Calculated properties

Co$_3$PtCu$_8$Al$_2$ [Pm, No. 6] by MACE-MPA-0 (machine-learned potential) -> bulk modulus 141 GPa
Ga4Al3P4As3 [Cm] by HSE06 -> calculated maximum bandgap in the neighbourhood of the Fermi energy 2.098 eV, calculated gap between the highest occupied and lowest unoccupied levels 2.098 eV